[AM05] LaRuCoB2 in I-4m2, neutral La interstitial, 25-atom cell, from the pure elements (remark: doubtful: it includes the strain energy of another functional's geometry): formation enthalpy = 3.25 eV
[HSE06] Pb6S2Se3Te in P-3m1, No. 164, neutral Se vacancy (site 2 of 2), 36-atom supercell, referenced to the pure elements: formation enthalpy = 2.49 eV
[r2SCAN+D3(BJ)-ATM] Ti2ZnAl in P4/mmm, No. 123, neutral Ti vacancy, 32-atom supercell, referenced to the pure elements: formation enthalpy = 2.13 eV
[LDA] CsTiO6I in P312, No. 149, neutral O self-interstitial, 27-atom supercell, referenced to the pure elements (remark: doubtful: it includes the strain energy of another functional's geometry): formation enthalpy = 0.27 eV